Q: What does r²SCAN give for the (001) surface of MgZnGa (space group C2/m)?
A: The γ$_{surf}$ is 0.85 J/m^2.

Task: estimate the r2SCAN+U result for Fe$_{8}$(AsO$_{4}$)(PO$_{4}$)$_{7}$ (101) (space group P1).
Answer: γ$_{surf}$ 0.69 J/m^2

Task: estimate the r²SCAN result for Mn$_{3}$Ge$_{5}$Br$_{16}$ (20$\bar{1}$) (space group Cm) (remark: perhaps lowered by a distortion).
Answer: γ$_{surf}$ 0.09 J/m^2

Q: What does r²SCAN give for the (111) surface of Cu2FeSnSe4 (space group I-42m) (remark: may be polar)?
A: The γ$_{surf}$ is 0.41 J/m^2.

Q: What does r²SCAN give for the (11-21) surface of hcp Hf (space group P63/mmc)?
A: The γ$_{surf}$ is 2.10 J/m^2.

Task: estimate the r²SCAN result for the (011) surface of Mn6Fe7 (space group P-1).
Answer: γ$_{surf}$ 2.12 J/m^2

Q: What does r²SCAN give for CuZn$_{2}$AlSe$_{4}$ (001) (space group I$\bar{4}$2m)?
A: The γ$_{surf}$ is 0.57 J/m^2.

Task: estimate the r²SCAN result for Ba$_{2}$SrSeO$_{6}$ (100) (space group Fm$\bar{3}$m).
Answer: γ$_{surf}$ 0.88 J/m^2